1. intermediate species in the gas-phase formation of WO<sub>2</sub>(GeH<sub>2</sub>Cl)Cl from WO<sub>2</sub>Cl<sub>2</sub> and GeH<sub>2</sub> via insertion, singlet state, old and new bonds both present: ωB97X-D3(BJ) W-Cl bond length (bond that breaks during the reaction) 2.60 Å, MBO of the W–Cl bond that breaks in the reaction 0.43, r(W–Ge) for the bond made in the reaction 2.55 Å, Mayer bond index of the W-Ge bond that the reaction creates 0.77, r(Ge–Cl) for the bond made in the reaction 2.28 Å, Mayer bond index of the Ge-Cl bond that the reaction creates 0.73
2. intermediate in the gas-phase formation of WH<sub>4</sub>Cl and AlH<sub>2</sub>Cl from WH<sub>3</sub>Cl<sub>2</sub> and AlH<sub>3</sub> via ligand exchange, doublet, old and new bonds both present: ωB97X-D3(BJ) W-Cl bond length (bond that breaks during the reaction) 2.67 Å, MBO of the W–Cl bond that breaks in the reaction 0.31, Al-H bond length (bond that breaks during the reaction) 1.74 Å, MBO of the Al–H bond that breaks in the reaction 0.47, r(W–H) for the bond made in the reaction 1.86 Å, Mayer bond index of the W-H bond that the reaction creates 0.49